Simulation summary

| Compound | Symmetry | Theory | Remark | Energy difference ΔE with respect to the Pmmn phase [meV/atom] |
|---|---|---|---|---|
| Cu3Sn | P63/mmc | LDA (VWN) | doubtful: it includes the strain energy of another functional's geometry | -5.78 |
| nickel monosilicide | P6_3/mmc | PET-OMat-S (machine-learned potential) | - | 78.86 |